When SnSiO4 (space group P2) is calculated with SevenNet-0 (machine-learned potential), the lowest optical-branch frequency at the BZ center (negative for an imaginary mode) is 39.33 cm^-1.